Calculations on [Cu(C2H2N3)(C2H3N3)(H2O)3]⁺ in aqueous solution (square pyramidal, doublet, ligand bound by 2 ring N, protonated at ring N; ligand, in any protonation state: 1,2,4-triazole) with ωB97M-V/SMD//B3LYP-D4 with 12 explicit outer waters yield a total intrinsic atomic orbital charge on the outer waters of 0.26 e.